First-principles data

With r2SCAN+rVV10, we obtain for HgIn2Se4 (mercury indium selenide) (No. 82) a bulk modulus of 34 GPa.